Simulation summary

## solid Cr(C8H10O2)(CO)3 (C8H10O2 has SMILES COc1cccc(OC)c1), molecular crystal, space group Pnma, Z = 8
rev-vdW-DF2 results
remark: the volume may be wrong, to judge by measurements
d_avg(Cr–C): 2.108 Å
shortest intermolecular d(O···H): 2.30 Å
shortest intermolecular d(C···H): 2.59 Å
shortest intermolecular C···C distance: 3.27 Å
shortest intermolecular d(Cr···C): 4.15 Å